rutile stannic oxide (space group P4_2/mnm), Sc(Sn) defect, charge +1, spin 1, about C2v symmetry, nucleus: Sn with 6 O at 2.04 to 2.07 Å, 4.73 Å from the atom with the most spin, mean of 2 alike by HSE (remark: the isotropic part lacks core polarization) => smallest-magnitude principal value of the ¹¹⁹Sn hyperfine tensor 5.49 MHz, intermediate-magnitude principal value of the ¹¹⁹Sn hyperfine tensor 5.61 MHz, principal ¹¹⁹Sn hyperfine coupling constant of largest magnitude 5.79 MHz